Crystal	Symmetry	System	Theory	Remark	Result
LaYSc<sub>2</sub>O<sub>6</sub>	P4/mmm, No. 123	-	PBEsol	-	formation energy from the elements -3.31 eV atom⁻¹
SnSi<sub>3</sub>O<sub>8</sub>	C2, No. 5	-	PBE	-	Hill-averaged shear modulus G<sub>H</sub> 23.45 GPa; modulus of elasticity (Hill average) 41.73 GPa
K<sub>4</sub>SnTe<sub>4</sub>	P-43m, No. 215	-	PW91	-	formation energy from the elements -0.79 eV atom⁻¹
gamma-TiAl	P4/mmm	-	PBE	-	volume 16.2 Å^3/atom
LaYTa<sub>2</sub>O<sub>8</sub>	P2, No. 3	-	r2SCAN	-	harmonic average of the effective mass of holes over crystal directions 2.101 mₑ
LaNi<sub>2</sub>Ge<sub>2</sub>	I4/mmm, No. 139	-	PBEsol	-	lowest optical-branch frequency at the BZ center (negative for an imaginary mode) 20.72 1/cm
Cd<sub>7</sub>ZnSe<sub>8</sub>	P3m1, No. 156	-	PET-OMat-S (machine-learned potential)	-	lowest optical-branch frequency at the BZ center (negative for an imaginary mode) 17.95 1/cm
ZnGeSe<sub>2</sub>	P4mm, No. 99	-	rVV10	-	lowest optical-branch frequency at the BZ center (negative for an imaginary mode) -40.72 1/cm
TiGe<sub>2</sub>O<sub>6</sub>	C2, No. 5	-	PBEsol	-	shortest Ge–neighbor distance in the first coordination shell 1.740 Å; d<sub>max</sub> from Ge to its first coordination shell 1.761 Å
Co3Pd3Sb2	P4mm	on the lattice of Co3Ni3Sb2	PBEsol	-	total magnetic moment per atom 0.14 μB per atom
BaCd<sub>2</sub>Sb<sub>2</sub>	P-3m1, No. 164	-	CHGNet 0.3.0 (machine-learned potential)	-	elastic constant C<sub>44</sub> 0.50 GPa; Hill-averaged Poisson ratio 0.479; polycrystalline longitudinal elastic wave velocity v<sub>l</sub> 1.646 km/s; transverse acoustic velocity v<sub>T</sub> in polycrystalline form 0.330 km/s; elastic-constant Debye temperature T<sub>D</sub> 34.72 K
Bi<sub>3</sub>AsSe<sub>6</sub>	-	ultrathin sheet	PW91+SOC	doubtful	E<sub>vac</sub> − E<sub>CBM</sub> 5.38 eV